AlHf$_{4}$Ge$_{7}$ (space group C2, #5), substitutional Zn on the Al site, 1 in 4 by r2SCAN -> unit-cell parameter a 5.334 Å, b 5.335 Å, lattice parameter c 15.12 Å, average of the 12 shortest interatomic distances from the doping site 2.951 Å, relative change in volume per atom -0.087 %
HgIn2PbI4 (space group C2/m) by LDA (remark: doubtful: it includes the strain energy of another functional's geometry) -> E$_{f}$ -0.79 eV/atom
CoPt2Al4 (space group R-3m), neutral Al interstitial, 28-atom cell, from the pure elements by HSE06 (remark: doubtful: it includes the strain energy of another functional's geometry) -> energy of formation -0.32 eV
GaTa$_{4}$GeC$_{2}$ (space group P-6m2, #187), (11-20) surface plane, 4.7 Å film by HSE06 -> calculated VBM–CBM gap 0.00 eV
Al$_{2}$CrTi$_{3}$C$_{2}$ (space group P3m1, #156), substitutional Zr on the Ti site (site 3 of 3), 1 in 12 by r2SCAN+SOC (remark: doubtful: it includes the strain energy of another functional's geometry) -> substitution energy E$_{sub}$ 0.59 eV
Zn$_{3}$Hg$_{2}$CdTe$_{6}$ (space group P31m, #157) by PBEsol (remark: doubtful: the gap is so narrow that the bands may be inverted) -> reciprocal of the direction-averaged inverse hole effective mass 0.077 m_0
BiSn$_{5}$Mg$_{6}$ (space group C2/m, #12), substitutional Sb on the Sn site (site 3 of 3), 1 in 10 by r2SCAN -> density of states within about 0.4 eV of the Fermi energy 0.403 states/eV per atom
AlTa$_{2}$ (space group I4/mcm, #140), (101) surface plane, 5.9 Å film by HSE06 -> density of states within about 0.2 eV of the Fermi energy 0.555 states/eV per atom